[HSE06] Ge1 Mn1 Y1 (space group Pnma, No. 62), iron atom occupying a manganese lattice site, 1 in 8 (remark: doubtful: it includes the strain energy of another functional's geometry): substitutional energy = 0.2 eV